DFT results

| formula | symmetry | system | theory | remark | log10 of the phosphorus solubility (atoms per host atom) at 100 °C | log10 of the phosphorus solubility (atoms per host atom) at 400 °C | log10 of the phosphorus solubility (atoms per host atom) at 800 °C |
|---|---|---|---|---|---|---|---|
| Ta2N | P-31m | P interstitial, P kicks out one N and occupies its site, PH3 and H2 partial pressures of 1 bar each, neglecting compound formation | r²SCAN+rVV10 on rescaled r²SCAN geometries | not checked against measurements; the lowest interstitial has a host atom off its site, which may take a high barrier to reach; in the undisturbed crystal it would dissolve less, bind to vacancies more strongly and perhaps move faster | -28.2 | -15.4 | -9.4 |